Calculated properties

In experiments on SrSe (Fm-3m), the density is 4.53 g/cm³ (NaCl type, calculated (X-ray) density) and a = 6.24 Å (NaCl type). Calculations on NaCl-type SrSe with DFT-PBEsol yield a density of 4.629 g/cm³, a mean distance to the nearest neighbour of 3.103 Å, a lattice constant a of 6.206 Å and a mean distance from the Sr site to its 6 nearest neighbours of 3.103 Å.